Task: estimate the r²SCAN with half a core hole result for an O atom (neighbours Ga at 1.88 Å (which has 4 O), Ga at 2.01 Å (5 O), In at 2.13 Å (5 O), In at 2.45 Å (5 O); 3.39 Å from the defect) at an O vacancy (charge 0; the missing O was bonded to 1 In, 1 Ga and 2 Zn; nearest metals In at 1.7 Å, Zn at 1.9 Å, Zn at 2.2 Å, Ga at 2.6 Å and In at 3.6 Å) in amorphous In-Ga-Zn oxide (In:Ga:Zn = 3:2:1) (remark: such values missed their lab check; a learned potential made the glass; includes a lasting rearrangement of the glass).
Answer: change in oxygen K-edge X-ray absorption onset energy from that of the same atom without the defect -0.09 eV and shift of the intensity-weighted mean energy of the O K-edge absorption vs. the same atom with the defect absent 0.22 eV

Task: estimate the HSE06 on r²SCAN geometries result for an O atom (bonded to 1 In and 2 Ga; 3.06 Å from the defect) at interstitial H (charge +1; as a hydroxyl; nearest metals Ga at 2.4 Å, Ga at 2.5 Å, In at 2.6 Å, Ga at 2.9 Å and In at 3.3 Å) in a-InGaO (In:Ga = 1:2) (remark: such values missed their lab check; a learned potential made the glass; includes a lasting rearrangement of the glass).
Answer: oxygen-17 quadrupolar coupling C_Q 4.49 MHz

Task: estimate the rev-vdW-DF2//r²SCAN+rVV10 result for the reaction Ga(Me2amd)* + F* + H(Me2amd)(g) → Ga(Me2amd)2* + HF(g) (Me2amd = N,N'-dimethylacetamidinate) at a top Ga atom (originally bonded to 5 F) on amorphous GaF3 (1.39 nm² cell) (remark: not checked against measurements; one site of one small amorphous model).
Answer: reaction energy of ligand uptake -0.29 eV

Task: estimate the LAK on r²SCAN geometries result for an O atom (bonded to 3 In and 1 Ga; 3.28 Å from the defect) at an O vacancy holding two H (charge +2; as one H on metal and a hydroxyl; the missing O was bonded to 1 In, 2 Ga and 1 Zn; nearest metals Ga at 1.7 Å, Zn at 2.0 Å, In at 2.2 Å, Ga at 2.9 Å and In at 3.8 Å) in amorphous phase of In-Ga-Zn-O with 2:1:1 cation stoichiometry (remark: such values missed their lab check; a learned potential made the glass).
Answer: oxygen-17 quadrupolar coupling C_Q -3.48 MHz

Q: What does r²SCAN ΔSCF on r²SCAN+rVV10 geometries give for a surface Hf atom (bonded to 4 O, and to N of the adsorbate; 1.0 Å below the adsorbate-free surface's top heavy atom) beside reacted SiH(NMe2)3 (split into C4H13N2Si (on Hf and O) and C2H6N (on Hf)) on clean m-HfO2(001) (surface coverage 0.95 nm⁻²) (remark: its lab check passed, but had no case like this; the surface is metastable, as it has a lower form; other products may be lower; less sure for a transition metal in a compound)?
A: The Hf 4f7/2 core-level shift with respect to the substrate line is -0.24 eV, the Hf 4f7/2 initial-state shift vs. the substrate line is -0.26 eV and the final-state (screening) contribution to the Hf 4f7/2 binding energy shift from the substrate line is 0.02 eV.

Task: estimate the r²SCAN result for interfacial diffusion of S at the Cu(111)/TaN(0001) coincidence interface with N-terminated WC-type TaN (4:3 lattice match, 30° rotation, strains of -0.6% and -0.6% in TaN) (remark: this method missed its lab check; an idealized interface).
Answer: Em of the substitutional S–Cu vacancy pair along [-101] 0.88 eV and Em of the substitutional S–Cu vacancy pair along [1-21] 0.88 eV

Q: What does r²SCAN give for a complex of H in an interstitial position and substitutional Sb in diamond-cubic Ge (0 charge state, lattice parameters fixed at experimental values)?
A: The average net Bader charge of 3 germanium atoms at a distance of 6.2 Å from the defect centre is -0.01 e.

Q: What does r²SCAN ΔSCF on r²SCAN+rVV10 geometries give for a surface Al atom (bonded to F and 4 O, and to N of the adsorbate; 1.7 Å below the adsorbate-free surface's top heavy atom) beside intact adsorbed SiMe2(NMe2)2 on am-Al2O3 with a surface F concentration of 7.2 at./nm² (surface coverage 0.90 nm⁻²) (remark: its lab check passed, but had no case like this; one small patch, and a learned potential made the glass; the surface is metastable, as it has a lower form; its calibration, in a metal, may not carry over)?
A: The EB(Al 2p3/2) (adsorbate-free surface E_vac = 0, calibrated to one experimental line) is 81.77 eV.

Task: estimate the r²SCAN+rVV10 result for the reaction O-W(NtBu)2(NMe2)* + H2O → O-W(NtBu)(NHtBu)(NMe2)(OH)* (addition across a double bond; following O-H* + W(NtBu)2(NMe2)2 → O-W(NtBu)2(NMe2)* + HNMe2; the grafted W is bonded to one O of the surface) on α-cristobalite SiO2(101) with 4.9 single silanols per nm² (1.63 nm² cell).
Answer: length of the newly formed W–O bond in the product 2.02 Å, length of the newly formed H–O bond in the product 1.00 Å and length of the newly formed H–N bond in the product 1.02 Å

Task: estimate the TASK result for near-interface C_O plus F in an a-Al2O3/a-InGaZnO4 stack (z = 1.2 Å into amorphous InGaZnO4, with z = 0 at interface 1) (remark: one site in one model; the glass itself may hold the carrier; a nearby site is lower; a lower state of another sort isn't counted; includes a wider rearrangement of the stack; an unsure charge correction; its depth differs with its charge; the same calculation in HSE06 missed its lab check).
Answer: Fermi level above the amorphous InGaZnO4 VBM at which charge states +5 and +3 have equal formation energy 2.03 eV

Task: estimate the RPBE result for one tungsten adatom on a 1×1 commensurate zinc overlayer two atomic layers thick on Cu(111) (remark: the same calculation in r2SCAN+rVV10 missed its lab check on metal adatoms; the adatom is metastable, as it's lower once it enters or rearranges the surface; functionals disagree on its spin; the added element's arrangement is assumed).
Answer: adsorption energy relative to the free atom (negative = bound) -2.740 eV

Q: What does HSE give for Rh in an interstitial position in beta-Si3N4 (#176) (charge -2, spin 1/2, about C3h symmetry, nucleus: N with 3 Si at 1.73 to 1.78 Å and 1 Rh at 2.55 Å, 2.55 Å from the atom with the most spin, mean of 3 alike) (remark: this charge is never the stable one)?
A: The isotropic ¹⁴N hfcc is 16.2 MHz, the nitrogen-14 anisotropic hyperfine parameter (A∥ − a)/2 is 2.70 MHz, the ¹⁴N quadrupole coupling constant e²qQ/h is -1.66 MHz, the asymmetry parameter of the electric-field-gradient (EFG) tensor is 0.23, the local spin population from Voronoi analysis is 0.055 electrons and the s contribution to the site's PAW-sphere spin magnetisation is 0.006 electrons.

Task: estimate the HSE result for a complex of a vacancy on the B sublattice and substitutional Be on the B site in cubic BN (lowest-energy structure taken separately for each charge) (remark: the pair may not be bound; not checked against measurements).
Answer: charge-state transition level (-/2-) referenced to the VBM 2.76 eV, rate of change with pressure of ET − EV for the (-1/-2) level 4 meV/GPa and pressure coefficient of EC − ε(-1/-2) -1 meV/GPa

Task: estimate the r²SCAN result for polar orthorhombic HfO2 (space group Pca2_1) with 3.12% of the cations replaced by Sr and 6.25% by Ta (relaxed lattice parameters and positions (zero stress), one Hf29Ta2SrO64 SQS, no configurational averaging) (remark: not checked against measurements).
Answer: K_VRH 212 GPa and Hill average of the shear modulus, μH 113 GPa

Task: estimate the r²SCAN result for an ordered alloy with Sb on 1 of 16 Mo sites in Mo (Im-3m) (neutral Mo15Sb cell of symmetry Pm-3m, in tension along [100], other stresses relaxed).
Answer: deformation energy ΔE at 13.7% strain in tension 204.3 meV atom⁻¹, deformation energy ΔE at 15% strain in tension 232.8 meV atom⁻¹ and deformation energy ΔE at 17.5% strain in tension 284.4 meV atom⁻¹

Q: What does ωB97X-D3(BJ) give for the reactant complex of the gas-phase protolysis CoCl2 + (CH3)2NNH2 → Co(CH3N(CH3)NH)Cl + HCl (quartet state)?
A: The r(H–Cl) for the bond made in the reaction is 2.56 Å and the H-Cl MBO (bond formed on reaction) is 0.06.

Task: estimate the CCSD(T)//ωB97X-D3(BJ) result for the reaction of MoCl5 with HBr to form MoBrCl4 and HCl in the gas phase (remark: the same calculation in ωB97M-V missed its lab check on activation energies; its basis overbinds saddles with such heavy atoms, so the barrier is probably too low).
Answer: enthalpy of the doublet transition state relative to the separated reactants at 298 K 16.2 kJ mol⁻¹

Task: estimate the LAK on r²SCAN geometries result for an O atom (bonded to 4 In; 2.96 Å from the defect) at interstitial H (charge -1; as H on metal; nearest metals In at 1.9 Å, In at 2.0 Å, In at 2.9 Å, In at 3.1 Å and In at 3.3 Å) in a-InZnO (In:Zn = 5:1) (remark: such values missed their lab check; a learned potential made the glass; usually not the lowest form at this charge; includes a lasting rearrangement of the glass; the sign means little, as η is near 1).
Answer: oxygen-17 quadrupolar coupling C_Q -1.33 MHz

Task: estimate the r²SCAN result for an ordered alloy with Ti on 1 of 16 Ru sites in Ru (P63/mmc) (neutral Ru15Ti cell of symmetry P-6m2) (remark: good to about 1 Å³).
Answer: volume difference from the pure host crystal per titanium atom 1.8 Å^3

Q: What does rev-vdW-DF2 give for SiOC(CF3)(CHC(CF3)(O))* → hfac* + Si* on the Rh(100) surface (hfac: hexafluoroacetylacetonate) (remark: this method missed its lab check; the barrier may be too low, as DFT didn't follow the whole path)?
A: The energy barrier for the surface reaction from the adsorbed initial state is 0.48 eV.

Q: What does TASK on r²SCAN geometries give for AlSb (space group F-43m) doped with C to 1.1×10²¹ cm⁻³ (6.25% substitution of Al) (ordered neutral dopants, r2SCAN+rVV10 lattice parameters of the pristine host, spin-orbit coupling neglected) (remark: not checked against measurements)?
A: The magnetic moment per dopant atom is 0.84 μB, the magnetic moment of the carbon atom is 0.11 μB and the magnetic moment on the neighbours of C is 0.27 μB.

Task: estimate the binary-encounter-Bethe (BEB) theory on G0W0 levels//ωB97X-D3(BJ) result for gaseous Ir(NH2) (name: amidoiridium) (remark: not checked against measurements).
Answer: maximum total electron-impact ionization cross section 11.2 Å² and energy of the electron-impact ionisation cross-section maximum 66 eV

Q: What does r²SCAN give for C interstitial near the interface of SiO2 on the (0001) and (000-1) faces of 4H-SiC, model 3 (SiO2/4H-SiC(0001) Si-face interface 1, 4.8 Å into the amorphous SiO2, neighbours 1 O, 1 Si at q = +2 and 1 O, 2 Si at q = -2) (remark: one site in one model; a metastable level in HSE06; includes a wider rearrangement of the stack; the defect moves or rebonds away from this site; its depth differs with its charge; the same calculation in HSE06 missed its lab check)?
A: The E(+2/+1) − EV in terms of the 4H-SiC valence band edge is 0.44 eV.

Q: What does r²SCAN+rVV10 give for an isolated Co adatom on Al(111) with 25% Sn in the top layer (remark: the adatom is metastable, as it's lower once it enters or rearranges the surface; functionals disagree on its spin; the added element's arrangement is assumed)?
A: The adatom–Al bond length (shortest) at the most stable site is 2.39 Å, the height h at the preferred adsorption site, above the top atom of the clean surface is 0.55 Å, the atoms-in-molecules (AIM) charge at the lowest-energy site is -1.49 e and the adatom local spin magnetic moment, magnitude, by Hirshfeld analysis at the energetically most favorable site is 1.56 μB.